Computed values

* trigonal Cu2MgCaP2 (space group P-3m1, #164): LDA ΔHf -0.7 eV atom⁻¹